compound & space group & system & theory & net moment [μB per atom] \\
\hline
CrRh$_2$Se$_4$ & #12 & parallel (FM) spin order & HSE & 0.57 \\